DFT results

With DFT (r2SCAN), we obtain for Sc₃N₂ (space group P-3m1) (under biaxial strain of +0.5% in the (0001) plane) a lattice strain Δd/d0 of the (0001) planes of -0.183 %.
Calculations on ordered Ge₀.₂₅Si₀.₇₅ (space group R-3) (under biaxial strain of +1% in the (0001) plane) with DFT (r2SCAN) yield a lattice strain Δd/d0 of the (0001) planes of -0.411 %.